CdCr2Se3S (Imm2) / HSE / calculated direct gap E_g^dir 1.69 eV
orthorhombic Ba4AsS2 (Cmcm) / r²SCAN (remark: the magnetic order is undecided) / largest site-resolved magnetic moment 0.08 Bohr magnetons / magnetization 0.04 T / magnitude of the spin polarization at the Fermi level 51 %